Calculated properties

Formula & Case & Theory & Remark & Result \\
\hline
SiI$_3$* → SiI$_2$* + I* on the Si-terminated C54-TiSi$_2$(111) surface & - & r2SCAN+rVV10//rev-vdW-DF2 & the same calculation in rev-vdW-DF2 missed its lab check & activation energy from the adsorbed reactant 0.07 eV \\
single gas-phase pair of neutral Cr and Ga atoms & lowest electronic state found, spin-unrestricted & scalar-relativistic r2SCAN & spin-contaminated, so the true ground state's may differ & net number of unpaired spins at a separation of 2.2 Å 5 \\